Computed values

DFT-r2SCAN gives monoclinic Ti2S3 in C2/m a heat of formation of -1.62 eV atom⁻¹.

DFT-HSE06 predicts that AlNbO4 in Cm has a calculated minimum direct band gap of 2.91 eV, a calculated electronic band gap E_g with SOC included of 2.82 eV, a ρ of 4.27 g/cc and a signed distance to the hull of all other phases (positive above) of 150 meV per atom.

DFT-r2SCAN predicts that orthorhombic Al5CoMn in Cmcm has a bulk elastic modulus of 116 GPa.

DFT-r2SCAN gives rhombohedral In3Li8 in R-3m a shear modulus G of 17 GPa and a Young's modulus of 41 GPa.

DFT-r2SCAN gives the (13-1) surface plane of mohite (SnCu2S3) in Cc a surface formation energy of 0.37 J m-2.

r2SCAN+rVV10 gives cubic GeAs4S8 in F-43m a heat of formation of -0.15 eV atom⁻¹.

r2SCAN+rVV10 predicts that HoMoB4 in Pbam has a ρ of 8.08 g/cc and a signed distance to the hull of all other phases (positive above) of -44 meV per atom.

DFT-r2SCAN predicts that the (010) surface of La2IrO6 in P212121 has a surface formation energy of 0.89 J m-2.

DFT-r2SCAN predicts that the (31-2) surface plane of monoclinic Sc4Te3S2 in C2/m has an electron work function of 3.58 eV.

DFT-r2SCAN gives CoRu3In in Cm a ρ of 10.85 g/cc, a signed distance to the hull of all other phases (positive above) of 313 meV per atom, a cohesive energy per atom of 4.96 eV atom⁻¹ and a density of states at the Fermi level of 0.84 per eV per atom.

DFT-r2SCAN gives hexagonal V2SiC in P63/mmc an equilibrium crystal shape (ECS) elongation of 1.38, an equilibrium crystal shape (ECS) flatness of 1, a Wulff area ratio A_{hkl}/A_total for the dominant form of 46 %, a weighted surface energy of the Wulff shape of 2.337 J m-2, a 5 nm particle formation energy of -0.377 eV atom⁻¹ and a degree of sphericity of the equilibrium crystal habit of 0.94.

DFT-HSE06 predicts that monoclinic V24AlBi7O72 in C2 has a calculated minimum direct band gap of 3.71 eV and a calculated electronic band gap E_g with SOC included of 3.53 eV.